First-principles data

Compound; Symmetry; Functional; Result
PbNiSi2O6; C2/c; r2SCAN+U; "hole effective mass at 23° from the c* axis 0.78 m0; m_h* at 2° from [10−1] 2.8 m0; b-axis hole effective mass 30 m0"
orthorhombic In-Sn-Bi compound In₃Sn₄Bi; Pmn2₁; DFT-r2SCAN; "avg. Bader charge (In) 0.15 e; avg. Bader charge (Sn) -0.05 e; avg. Bader charge (Bi) -0.27 e"
monoclinic BrFIRb₃; C2/m; r2SCAN+rVV10; "avg. Bader charge (Rb) 0.84 e; avg. Bader charge (I) -0.81 e; avg. Bader charge (Br) -0.84 e; avg. Bader charge (F) -0.89 e"
triclinic AgZn₂WO₆ (silver zinc tungsten oxide); P1; DFT-HSE06; calculated band gap E_g 1.9 eV